{"formula": "AlH2Cl adsorbed on Al/Rh-terminated RhAl(110)", "xc": "rev-vdW-DF2", "d(Al_ads–Rh_surf), shortest [Å]": 2.41, "minimum Al-Al bond length between adsorbate and surface [Å]": 2.94, "d(H_ads–Rh_surf), shortest [Å]": 1.65, "d(Al–Cl) in the adsorbate [Å]": 2.10, "d(Al–H) in the adsorbate [Å]": 2.03}
{"formula": "AlH on the (111) surface of rhodium", "xc": "rev-vdW-DF2", "d(Al_ads–Rh_surf), shortest [Å]": 2.47, "d(Al–H) in the adsorbate [Å]": 1.59}